CH2C(C)CH adsorbed on Al-terminated RuAl(100) precovered with 1.9 tmm per nm², 1.07 nm² cell, tmm: trimethylenemethane / rev-vdW-DF2 (remark: this method missed its lab check on clean surfaces) / change in adsorbate binding energy from the clean surface (positive = weakened, negative = strengthened) -0.09 eV
Zr atom occupying an Ru site in amorphous Ru46W28N26, sample mean, one value per site / RPBE on r2SCAN geometries (remark: not checked against measurements; a learned potential made the glass; the glass settled further at some sites; only 2 sites gave a value) / substitutional energy with respect to bulk zirconium and bulk ruthenium -1.51 eV
C substituting for Si close to the interface between SiO2 and 4H-SiC(11-20), z = 2.0 Å into a-SiO2 (z = 0 at interface 2), bonding neighbors: 1 C, 3 O / r2SCAN (remark: one site in one model; shallow levels aren't counted) / q(E_F = E_VBM), 4H-SiC 1 e / lowest-formation-energy charge state at the 4H-SiC conduction band minimum 0.00 e
O/Ir(111) with 11.8 O atoms nm⁻² adsorbed on the originally clean surface, periodic surface cell, 0.76 nm² in area / r2SCAN+rVV10 (remark: a rebuilt layer, which a real surface needn't reach) / back-bond scission count per cell 5